When one N2 molecule interacting with a free-standing graphene sheet with a ring hexavacancy whose 6 edge atoms are each bonded to one H atom (at the penetration transition state) is calculated with r2SCAN+rVV10, the widening of the opening (mean in-plane move of the nearest atoms away from the guest) is 0.10 Å, the largest displacement of an atom of the sheet is 1.11 Å, the deformation energy of the sheet is 0.66 eV and the net spin moment is 0.00 μB.